{"compound": "the gas-phase dissociative electron attachment e⁻ + Zr(OiPr) → Zr + OiPr⁻", "method": "B2GP-PLYP-D3(BJ)//ωB97X-D3(BJ)", "remark": "not checked against measurements; spin-contaminated; an atom's spin-orbit lowering may be too small", "thermochemical threshold energy at 0 K [eV]": 3.18}
{"compound": "Zn and Ta co-doped wurtzite GaN (4.17% and 2.08% of cation sites, respectively)", "system": "zero stress, one Ga45Zn2TaN48 special quasirandom structure (SQS)", "method": "DFT (PBEsol)", "remark": "not checked against measurements", "longitudinal sound speed along c at open circuit [km/s]": 7.71}
{"compound": "zinc-blende GaAs", "system": "antisite Ga on the As sublattice, charge -1, spin 1/2, about C3v symmetry, nucleus: Ga with 1 Ga at 2.39 Å and 3 As at 2.46 to 2.50 Å, 2.39 Å from the atom with the most spin, mean of 3 alike", "method": "PBEsol on HSE06 geometries", "net spin on the atom (in its Voronoi cell) [electrons]": 0.021}
{"compound": "MgAg2Zn", "space_group": "Fm-3m", "system": "r2SCAN structure", "method": "r2SCAN with spin–orbit coupling", "product ρλ of resistivity and mean free path (constant mean free path) [×10⁻¹⁶ Ω m²]": 8.84}
{"compound": "gaseous RuH", "system": "name: ruthenium monohydride", "method": "ωB97X-D3(BJ)", "Ru-H distance [Å]": 1.605}
{"compound": "amorphous SiO2 with 4.1 OH per nm²", "system": "reaction O-H* + WF6 → O-WF5* + HF (first ligand exchange), 1.45 nm² cell", "method": "HSE06-D3(BJ)//r2SCAN+rVV10 with a ωB97M-V cluster correction", "remark": "r2SCAN+rVV10 missed its lab check on barriers; one patch of a glass that a learned potential made", "activation barrier (from the adsorbed state) [eV]": 0.67, "transition-state energy (relative to the separated reactants) [eV]": 0.04, "reverse barrier (from the adsorbed products) [eV]": 0.44, "overall barrier (largest rise from any state to a later one, desorption included) [eV]": 0.71}
{"compound": "gas-phase reaction MoO2HI → MoO2 + HI", "method": "transition-state theory on r2SCAN-D4//PBE0-D3(BJ)", "remark": "not checked against measurements; the saddle lies below the separated products; the products need a change of spin", "log10 of the high-pressure rate constant in s⁻¹ (200 °C)": -17.6, "log10 of the high-pressure rate constant in s⁻¹ (300 °C)": -11.6, "log10 of the high-pressure rate constant in s⁻¹ (400 °C)": -7.3}
{"compound": "C-type Dy2O3", "system": "substitutional Si impurity at the O site", "method": "DD-RSH-CAM", "remark": "this charge state isn't settled", "distance from the Si atom to its nearest neighbour, O (charge +3) [Å]": 1.65, "displacement of the Si atom from the lattice site (charge +3) [Å]": 2.46, "distance from the Si atom to its nearest neighbour, O (charge 0) [Å]": 1.79, "displacement of the Si atom from the lattice site (charge 0) [Å]": 1.47, "distance from the Si atom to its nearest neighbour, Dy (charge -2) [Å]": 2.53, "displacement of the Si atom from the lattice site (charge -2) [Å]": 0.88}
{"compound": "amorphous oxide of In and Ga in the atomic ratio 1:2", "system": "Ga atom (bonded to 5 O; to 6 O without the defect; 2.24 Å from the defect) at an O vacancy holding one H (charge +1; as H on metal; the missing O was bonded to 4 Ga; nearest metals Ga at 1.8 Å, Ga at 2.0 Å, Ga at 2.2 Å, Ga at 2.2 Å and Ga at 3.3 Å)", "method": "LAK on r2SCAN geometries", "remark": "such values missed their lab check; a learned potential made the glass", "quadrupole coupling C_Q of ⁷¹Ga [MHz]": 20.7}
{"compound": "bare TiN(100)", "system": "F atom (bonded to C, and to Ti of the surface; one of 2 alike) of intact adsorbed CF3COOH, coverage 0.86 per nm²", "method": "r2SCAN+rVV10", "remark": "at best metastable, as a reacted form is lower", "bond length F-C [Å]": 1.37, "bond length F-Ti (to the surface) [Å]": 2.53, "height above the adsorbate-free surface's top heavy atom [Å]": 2.3}
{"compound": "amorphous In-Ga-Zn oxide (In:Ga:Zn = 1:1:4)", "system": "O atom (bonded to 1 Ga and 2 Zn at 1.83 to 1.99 Å), defect-free, quenched sample 4", "method": "r2SCAN with semicore states", "remark": "such values missed their lab check; a learned potential made the glass", "quadrupole coupling C_Q of ¹⁷O [MHz]": 5.53}
{"compound": "gas-phase dissociative ionization e⁻ + n-C6H14 → CH3CHCH2CH2CH2CH3⁺ + H + 2 e⁻", "system": "parent molecule: hexane", "method": "CCSD(T)//ωB97X-D3(BJ)", "thermochemical threshold energy at 0 K [eV]": 11.21}
{"compound": "two-atom system of uncharged Ni and Sb in free space", "system": "lowest state found, E(AB) − E(A) − E(B)", "method": "scalar-relativistic Hartree-Fock", "remark": "not checked against measurements", "interaction energy (2.2 Å apart) [eV]": 1.475}
{"compound": "reaction Ir(EtCp)(chd)* → Ir(chd)* + (EtCp)* on Ir(111)", "system": "chd: 1,3-cyclohexadiene", "method": "harmonic transition-state theory on optB88-vdW//rev-vdW-DF2", "remark": "the same calculation in rev-vdW-DF2 missed its lab check on barriers; DFT didn't follow the whole path; the saddle is mainly another motion than the bond's breaking", "log10 of the forward rate constant in s⁻¹ (200 °C)": 8.0, "log10 of the forward rate constant in s⁻¹ (300 °C)": 8.8, "log10 of the forward rate constant in s⁻¹ (400 °C)": 9.4, "log10 of the backward rate constant in s⁻¹ (300 °C, per site at unit coverages)": -15.5, "log10 of the reaction probability per collision from the gas (300 °C)": 0.0}
{"compound": "reaction Ir(C2H4)2⁺(g) → Ir(C2H4)(g) + C2H4⁺(g)", "method": "ωB97M-V//ωB97X-D3(BJ)", "remark": "not checked against measurements; a ground state's spin is unsure; the ion may have a lower form", "dissociation energy at 0 K [eV]": 4.88}
{"compound": "In-Ga-Zn oxide (amorphous, 1:3:6 metal atomic ratio)", "system": "In atom (bonded to 6 O at 2.08 to 2.31 Å), no defects, quench #2", "method": "r2SCAN with semicore states", "remark": "such values missed their lab check, which had only other elements; a learned potential made the glass", "quadrupole coupling C_Q of ¹¹⁵In [MHz]": 193}